Computed values

Compound & System & Method & Remark & Result \\
\hline
gallium vacancy near the interface of SiO2 with the (1-100) surface of GaN & in the GaN, 0.6 Å away from interface 2, site bonded to 3 nitrogen and 1 oxygen atoms & HSE06 hybrid DFT & one site in one model; this method missed its lab check & A_iso(14N) of the atom with the highest spin population, q = -2 35.0 MHz \\
OH-terminated a-Ta2O5 with 1.6 HCl/nm² adsorbed (rearranged structure) & 1.27 nm² surface cell & RPBE//r²SCAN+rVV10 & one patch of a glass that a learned potential made; the starting surface has a lower form & modification-induced vacuum level shift, measured against the potential deep inside the slab 0.78 eV \\